Simulation summary

| compound | symmetry | system | functional | result |
|---|---|---|---|---|
| NiPd3In2 | P-3m1 | keeping the NiCu3In2 lattice | DFT (r2SCAN) | lowest optical-branch frequency at the BZ center (negative for an imaginary mode) 94.03 cm-1 |
| Ba2TiTaO6 | Fm-3m | - | hybrid DFT (HSE06) | lowest optical-branch frequency at the BZ center (negative for an imaginary mode) 126.0 cm-1 |
| MnP-type PdSi | - | -2.4% (100) biaxial strain | hybrid DFT (HSE06) | lowest optical-branch frequency at the BZ center (negative for an imaginary mode) 96.73 cm-1 |
| TiPtSi | F-43m | -0.5% (001) biaxial strain | DFT (PBEsol) | lowest optical-branch frequency at the BZ center (negative for an imaginary mode) 260.1 cm-1; κl,avg (300 K) 32.83 W/m-K; phonon thermal conductivity κph in the plane normal to c at 300 K 32.76 W/m-K; lattice thermal conductivity parallel to c (300 K) 32.95 W/m-K; directionally averaged lattice thermal conductivity at 300 K without isotope scattering 34.41 W/m-K |
| Mo2SnS2Se4 | P3m1 | - | DFT (LDA) | lowest optical-branch frequency at the BZ center (negative for an imaginary mode) -47.66 cm-1 |
| Cu3PSe4 | P-43m | -0.5% (001) biaxial strain | SevenNet-l3i5 (machine-learned potential) | lowest optical-branch frequency at the BZ center (negative for an imaginary mode) 37.28 cm-1 |
| chalcopyrite CuGaS2 | - | +0.75% (001) biaxial strain | PET-MAD-S 1.6 (machine-learned potential) | lowest optical-branch frequency at the BZ center (negative for an imaginary mode) 73.49 cm-1 |
| BSeCl | Amm2 | +1% [010] uniaxial strain | DFT (LDA) | lowest optical-branch frequency at the BZ center (negative for an imaginary mode) 59.85 cm-1 |